formula; space group; system; functional; remark; result
surface reaction Ir(CH₂CHCH₂)(CO)₃_ads → Ir(CO)₃_ads + CH₂CHCH₂_ads on Ir(211) with an O precoverage of 7.7 × 10¹⁴ atoms/cm²; -; 1.82 nm² cell; rev-vdW-DF2; "the barrier may be too high, as the path starts above the reactants' lowest state; a lower path may have been missed"; "stretched Ir-C bond length in the TS geometry (bond breaking) 2.49 Å; magnitude of the imaginary vibrational wavenumber at the saddle point, slab kept rigid 79 1/cm; q_Bader(ads) at the TS -0.10 e; ZPVE correction to the forward barrier height -0.04 eV"
pristine AlN(10-10); -; "C atom (bonded to 3 F and C; one of 2 alike) of intact adsorbed hexafluoroacetylacetone (enol), coverage 1.08 per nm²"; PBEsol ΔSCF on r2SCAN+rVV10 geometries; "its lab check passed, but had no case like this; at best metastable, as a reacted form is lower; less sure, as electrons probably drifted into a level that the hole pulls down"; C 1s binding energy (referenced to the vacuum level of the adsorbate-free surface, calibrated to one measured line) 297.11 eV
Hf(NH)Cl₃* + H* -> Hf(NH)Cl₂* + HCl* on Hf/N-terminated HfN (100); -; -; r2SCAN+rVV10//rev-vdW-DF2; "the same calculation in rev-vdW-DF2 missed its lab check; freeing the products takes more than this barrier; the path's real top is probably higher; only an estimate, as no saddle converged; a reactant or product has no intact minimum"; transition-state energy relative to the separately adsorbed reactants 3.49 eV
the gas-phase ligand exchange ZrH2F2 + SiH4 → ZrH3F + SiH3F; -; -; ωB97X-D3(BJ); -; "bond length r(Zr–F) (reactant 1, reacting bond) 1.89 Å; first-reactant Mayer bond order for the Zr–F bond that undergoes reaction 0.96; q(Zr) (Hirshfeld, reactant 1) 0.87 e; r(Si-H) for the reacting bond of reactant 2 1.48 Å; MBO of the reacting Si–H bond in reactant 2 0.96; Hirshfeld charge of the silicon atom in the second reactant 0.29 e"
rutile SnO2; P42/mnm; Ga on Sn's site next to Ga on Sn's site, charge -1, spin 1/2, about Cs symmetry, nucleus: Sn with 6 O at 2.06 to 2.09 Å, 4.76 Å from the atom with the most spin, mean of 2 alike; hybrid DFT (HSE06); the isotropic part lacks core polarization; "smallest-magnitude principal value of the ¹¹⁹Sn hyperfine tensor 9.32 MHz; principal ¹¹⁹Sn hyperfine coupling constant of intermediate magnitude 12.1 MHz; tin-119 hyperfine tensor eigenvalue with the largest absolute value 12.2 MHz"
second intermediate in the aqueous cleavage of the Ge-O bond of GeF3-OSi(OH)3 (a cluster model of a silicate of Ge) by HF2⁻; -; "3 further explicit waters, etchant at 1 mol/L, associative path; at this point: adduct"; ωB97M-V/SMD//B3LYP-D4; -; "WBI(Ge–O_leaving) 0.57; intrinsic atomic orbital partial charge on the central germanium atom 1.85 e; leaving O atom charge (IAO) -0.98 e"
amorphous In-Zn oxide (In:Zn = 1:2); -; "O atom (bonded to 2 In and 2 Zn; 3.31 Å from the defect) at interstitial H (charge -1; as a hydroxyl; nearest metals Zn at 2.3 Å, In at 2.4 Å, Zn at 2.5 Å, Zn at 2.6 Å and In at 3.1 Å)"; LAK on r2SCAN geometries; "such values missed their lab check; a learned potential made the glass; it may ionize in a larger cell; metals trap two of the electrons, and in HSE06 such forms are almost never as stable as charge +1; includes a lasting rearrangement of the glass"; oxygen-17 quadrupolar coupling C_Q 2.48 MHz
Si₃N₄/Si(111) interface; -; "Si atom (bonded to 4 N at 1.66 to 1.82 Å; 2.3 Å from the defect's centre; 4.6 Å into the amorphous Si3N4 from the interface) at interstitial H (charge +1; 3.3 Å into the amorphous Si3N4 from the interface) in a stack"; r2SCAN ΔSCF on HSE06 geometries; "atoms' shifts narrowly missed their lab check; one small model of the interface; the frozen core made Si's shifts 12% too large in test molecules"; Si 2p core-level shift relative to the same atom in the defect-free structure 1.10 eV
bulk iron; Im-3m; etch reaction Fe(s) + 2 HCl(g) + CO(g) → FeCl2(CO)(g) + H2(g); rev-vdW-DF2//r2SCAN+rVV10; not checked against measurements; overall ΔE per removed atom 0.05 eV
MoO₂F₂ + BCl₃ → MoO₂ClF + BCl₂F (gas-phase ligand exchange); -; -; transition-state theory with Eckart tunneling on CCSD(T)//ωB97X-D3(BJ); "not checked against measurements; its basis overbinds saddles with such heavy atoms, so the barrier is probably too low"; "log10 of the high-pressure-limit rate constant (cm³ molecule⁻¹ s⁻¹) at 100 °C -15.7; log10 of the high-pressure-limit rate constant (cm³ molecule⁻¹ s⁻¹) at 200 °C -15.4; log10 of the high-pressure-limit rate constant (cm³ molecule⁻¹ s⁻¹) at 300 °C -15.2; log10 of the high-pressure-limit rate constant (cm³ molecule⁻¹ s⁻¹) at 400 °C -15.0"
Ga DB backed by three N atoms near the interface of Si₃N₄ with the polar faces of GaN; -; 0.6 Å into the GaN from interface 1, the Ga face, (0001), of GaN against Si3N4, total charge 0, reaction: Ga• + HF → Ga-F + H; LC-ωPBE; "one path at one site in one model; the released atom ends up bonded, not free; an end point may not be fully relaxed; more than one step, with one saddle converged; not checked against measurements"; E_TS relative to neutral DB + HF(g) 0.78 eV
low-density amorphous structure of InGaZnO₄ at 4.75 grams per cubic centimetre; -; "O atom (bonded to 2 In, 1 Ga and 1 Zn; 3.41 Å from the defect) at two interstitial H from a split H2 (charge 0; as one H on metal and a hydroxyl; the metals nearest to either H are Zn at 1.9 Å, In at 1.9 Å, Ga at 2.4 Å, In at 2.5 Å and Zn at 3.2 Å)"; DFT (r2SCAN); "not checked against measurements; a learned potential made the glass; with the core hole its sign may differ"; "initial-state contribution to the O 1s binding energy shift from the average over O atoms in the defect-free film 0.16 eV; initial-state chemical shift of the O 1s XPS binding energy from the same atom's defect-free value -0.01 eV"